Calculations on the point defect Te_{P} in Ga₄PAsSb₂ in No. 82 (1 of 4 replaced) with SevenNet-l3i5 (machine-learned potential) yield an energy of substitution of 0.3 eV.

With GGA-PBEsol, we obtain for the point defect Al_{Ge} in SnGe₄SiN₈ in No. 82 (1 of 8 replaced) an energy of substitution of -1.3 eV.

Calculations on the point defect In_{Ge} (9-fold site) in Co₂NiGe₂ in No. 51 (1 of 12 replaced) with HSE (remark: doubtful: it includes the strain energy of another functional's geometry) yield an energy of substitution of 1.0 eV.

With PET-OMat-S (machine-learned potential), we obtain for In substituting for Sn in MgCo2Sn in P4/mmm (1 in 8) an energy of substitution of 0.3 eV.

With LDA, we obtain for Pb substituting for Ta in Ti3Ta2C4 in C2/m (1 in 6) (remark: doubtful: it includes the strain energy of another functional's geometry) an energy of substitution of 5.2 eV.

With MS-B86bl, we obtain for Ir substituting for Si in β-Si3N4 in P63/m (1 in 18) an energy of substitution of 7.9 eV.

With r2SCAN+SOC, we obtain for the point defect Ga_{Si} (site 1 of 2) in Co₄Mo₄GeSi₃ in No. 5 (1 of 9 replaced) (remark: doubtful: it includes the strain energy of another functional's geometry) an energy of substitution of 0.9 eV.

With r2SCAN-L, we obtain for the point defect As_{Te} in NbAu₃Te₄ in No. 215 (1 of 16 replaced) (remark: doubtful: it includes the strain energy of another functional's geometry) an energy of substitution of 0.7 eV.